We ran PBEsol on HSE06 geometries on Mg on Al's site in theta-Al2O3 in C2/m (charge 0, spin 1/2, on the Al site with 6 O at a mean 1.93 Å, about C1 symmetry, nucleus: O with 2 Al at 1.72 to 1.73 Å and 1 Mg at 1.96 Å, 2.85 Å from the atom with the most spin) (remark: HSE06, which gave the structure, may spread the hole too far) and found that its a$_{iso}$(¹⁷O) is -4.42 MHz, its uniaxial hyperfine constant b of the oxygen-17 nucleus (A∥ = a + 2b) is -10.2 MHz, its quadrupolar coupling constant χ of oxygen-17 is 2.09 MHz and its Voronoi spin population of the atom is 0.065 electrons.
We ran RPBE//rev-vdW-DF2 on the H-transfer step from adsorbed CH$_{2}$ to the Rh(100) surface, CH$_{2}$* → CH* + H* (remark: not checked against measurements) and found that its surface reaction energy ΔE, each adsorbate in its own cell is -0.74 eV.
When the reaction Al(CH3CH(CH2)CH3)3I* → Al(CH3CH(CH2)CH3)3* + I* on Al/Cu-terminated θ-CuAl2(101) is calculated with RPBE//rev-vdW-DF2 (remark: this method puts whole depositions too far uphill), the surface reaction energy ΔE, each adsorbate in its own cell is -0.11 eV.
We ran r2SCAN+rVV10 on the band of the torsion of CH3 bonded to N (4 modes per cell) at the reacting site after the step Hf(NMe2)4 → Hf(NMe2)3* + NMe2* on bare Ir(111) surface (computational cell 1.0 nm² in area) (remark: the product may have lower forms) and found that its band composition (share of the assigned motion) is 62 %.
We ran HSE06 on N on O's site in rutile GeO2 in P42/mnm (net spin 0 μB at charge +5 and 1 μB at charge +4, in a metastable form at charge +5) (remark: it has rearranged away from the named sites; the same atoms are lower as another defect; an unsure charge correction; such energies were too low in their lab check) and found that its vertical emission energy for radiative electron capture at charge state +5 is 2.05 eV and its vertical valence-band-to-defect transition energy, initial charge +5 is 1.72 eV.
We ran r2SCAN + one-dimensional multiphonon theory with HSE06 coupling on the Al-vacancy pair ($\mathrm{Al_{Si}}$–$\mathrm{V_{O}}$) in α-quartz silica (net spin moment: 0 μB for charge +1, 1 μB for charge 0, metastable defect configuration for charge 0) (remark: one charge is never the lowest (negative U); one vibration describes it poorly; from an extrapolated curve; near or past the s-wave limit, so it only shows fast capture; such values missed their lab check badly, and real capture can be far faster) and found that its electron capture cross section by direct multiphonon emission at 300 K for the defect in charge state +1 is 8.2e-12 cm².
When an N atom (in C8H24N4Ta; bonded to 2 C and Ta; N-C 1.46 Å, N-Ta 1.99 Å) of the adsorbed product of the step Ta(NMe2)5 → Ta(NMe2)4* + NMe2* on clean monoclinic HfO$_{2}$(-111) slab (coverage 0.76 × 10¹⁴ cm⁻²) is calculated with r2SCAN ΔSCF on r2SCAN+rVV10 geometries (remark: not checked against measurements; the product may have lower forms), the core-level N 1s binding-energy shift relative to N bonded to 2 C and Ta in gaseous Ta(NMe2)5, a mean over 5 such atoms is 0.92 eV, the initial-state effect on the N 1s CLBE shift, referenced to N bonded to 2 C and Ta in Ta(NMe2)5 vapor, mean over 5 such atoms is 1.93 eV and the final-state effect in the N 1s core-level binding energy shift with respect to N coordinated to 2 C and Ta in gas-phase PDMAT, averaged over 5 such atoms is -1.01 eV.
When an O atom (bonded to 3 In and 1 Zn; 3.33 Å from the defect) at an O vacancy with one H 3.5 Å away (charge -1; as H on metal; the missing O was bonded to 2 In and 1 Ga; the metals nearest to the vacant site are In at 1.7 Å, In at 1.8 Å, In at 2.1 Å, In at 3.0 Å and In at 3.6 Å) in amorphous In-Ga-Zn oxide (In:Ga:Zn = 4:1:1) is calculated with LAK on r2SCAN geometries (remark: such values missed their lab check; a learned potential made the glass; it may ionize in a larger cell; metals trap two of the electrons, and in HSE06 such forms are almost never as stable as charge +1), the ¹⁷O C_Q is 2.75 MHz.